crystal, space group, case, functional, dNN(Bi) in the bulk [angstrom], "Lowdin charge of Bi, bulk [e]"
Al, Fm3̄m, "substitutional Bi on the Al site at the 1/2⟨110⟩ edge dislocation, Burgers vector 1/2⟨110⟩, line along ⟨112⟩, glide plane (111), one defect per 9.8 Å of line", PBEsol, 2.97, 0.32